Computed values

Crystal & System & Functional & Remark & Initial-state ΔBE(O 1s) vs. the O mean in the defect-free film [eV] & Initial-state oxygen 1s core-electron binding energy minus that of the same atom without the defect [eV] \\
\hline
amorphous InGaZnO$_{4}$ (a-InGaZnO$_{4}$) & O atom (bonded to 1 In and 2 Ga; 3.41 Å from the defect) at an O vacancy holding one H (charge +1; as H on metal; the missing O was bonded to 1 In and 2 Zn; nearest metals Zn at 2.0 Å, In at 2.1 Å, Zn at 2.3 Å, Ga at 2.8 Å and Ga at 3.0 Å) & r²SCAN & not checked against measurements; a learned potential made the glass; without the cell's charged background, about 0.2 eV higher per unit of positive charge; with the core hole its sign may differ & 0.23 & 0.06 \\